When Al7Te10 (space group R32, No. 155) is calculated with r2SCAN+rVV10 and r2SCAN, the elastic constant C11 is 42.2 GPa, the elastic constant C12 is 11.0 GPa, the elastic constant C13 is 12.7 GPa, the elastic constant C33 is 59.0 GPa, the elastic constant C44 is 16.6 GPa and the elastic constant C14 is -1.6 GPa.
We ran r2SCAN+rVV10 on PrOI (space group P4/nmm) (at 600 K) and found that its median group velocity of heat-carrying phonons along the direction of lowest thermal conductivity is 0.80 km s⁻¹ and its median phonon lifetime (heat-carrying modes, minimum-κ direction) is 11 ps.
When electrons as charge carriers in BaYAgTeSe2 (space group Cmcm, No. 63) is calculated with r2SCAN + SOC, the Seebeck coefficient at 300 K and a carrier concentration of 1e+18 cm⁻³ is -485 uV/K, the Seebeck coefficient at 300 K and a carrier concentration of 1e+19 cm⁻³ is -289 uV/K, the Seebeck coefficient at 300 K and a carrier concentration of 1e+20 cm⁻³ is -114 uV/K and the Seebeck coefficient at 300 K and a carrier concentration of 1e+21 cm⁻³ is -28 uV/K.
When MgAl2Se2S2 (space group R-3m, No. 166) (T = 300 K) is calculated with r2SCAN+rVV10, the lattice thermal conductivity κL in the a direction is 22 W/(m K), the lattice thermal conductivity along [010] is 22 W/(m K) and the LTC along the c-axis is 2.2 W/(m K).
We ran r2SCAN+U and HSE06 on AlW2MoO8 (space group P2/c, No. 13) and found that its static dielectric constant κ is 18.2.
When LaAuO2 (space group Immm) is calculated with r²SCAN, the constant-volume specific heat (Cv, 298 K) is 0.231 J g⁻¹ K⁻¹.
When CaV4O9 (space group P4/n, No. 85) (T = 300 K) is calculated with r2SCAN+U, the κL is 8.4 W/(m K), the κL (isotopically pure) is 8.4 W/(m K), the lattice thermal conductivity including grain-boundary scattering (100 nm grains) is 5.4 W/(m K), the lattice contribution to the thermal diffusivity is 3.4 mm²/s, the constant-volume volumetric heat capacity ρc_v is 2.45 MJ/(m³ K) and the heat-capacity-weighted mean anharmonic linewidth relative to frequency (%) is 1.1.
We ran r²SCAN on SrMgF4 (space group Cmc2_1, No. 36) and found that its elastic constant C11 is 178 GPa, its elastic constant C12 is 40.5 GPa, its elastic constant C13 is 70.5 GPa, its elastic constant C22 is 95.1 GPa, its elastic constant C23 is 44.2 GPa and its elastic constant C33 is 113 GPa.
We ran r2SCAN + SOC on electrons as charge carriers in Ca3MgO4 (space group Cmmm, No. 65) and found that its Seebeck coefficient at 900 K and a carrier concentration of 1e+18 cm⁻³ is -657 uV/K, its Seebeck coefficient at 900 K and a carrier concentration of 1e+19 cm⁻³ is -460 uV/K, its Seebeck coefficient at 900 K and a carrier concentration of 1e+20 cm⁻³ is -270 uV/K and its Seebeck coefficient at 900 K and a carrier concentration of 1e+21 cm⁻³ is -117 uV/K.
We ran r2SCAN+U on Y2ZnMnO6 (space group P2_1/c, No. 14) (T = 600 K) and found that its median phonon MFP for thermal transport is 16 nm, its v_median of heat-carrying phonons is 3.4 km s⁻¹ and its median heat-carrier lifetime is 3.6 ps.
We ran r2SCAN and r2SCAN+rVV10 on W2MoSe6 (space group P3m1, No. 156) (remark: signs depend on the cell's orientation) and found that its ionic part of the EO coefficient r33 is -0.02 pm/V, its ionic part of the EO coefficient r51 is 0.00 pm/V, its ionic part of the EO coefficient r13 is 0.00 pm/V and its ionic part of the EO coefficient r22 is 0.04 pm/V.
When half-Heusler MgAuSn is calculated with r²SCAN, the Mg RMS displacement per axis at 298 K is 0.107 Å, the Au RMS displacement per axis at 298 K is 0.094 Å and the Sn RMS displacement per axis at 298 K is 0.089 Å.